Simulation summary

Task: estimate the MS0 result for a (010) slab of BiAlTe3 in P2_1/m (film thickness 4.1 Å).
Answer: calculated energy gap 1.97 eV

Task: estimate the r²SCAN result for Ga replacing Sn (site 1 of 4) in Mg3Sn5O8 in P4mm (substitution level 1/10).
Answer: net magnetic moment of the simulation cell (spin only) 1 μ_B and maximum spin magnetic moment on a single atom 0.123 μ_B